DFT results

Calculations on orthorhombic ordered Sn<sub>0.5</sub>Ge<sub>0.5</sub>Se [Pmc2<sub>1</sub>] with r²SCAN+rVV10 yield an energy difference ΔE with respect to the P21/c ordered configuration of 2.952 meV/atom.